Compound, Case, Theory, Remark, Activation energy from the adsorbed reactant [eV]
reaction Ru(cod)(CO)2* → Ru(cod)(CO)* + CO* on Ru(0001), "cod: 1,5-cyclooctadiene", optB88-vdW//rev-vdW-DF2, the same calculation in rev-vdW-DF2 missed its lab check, 0.34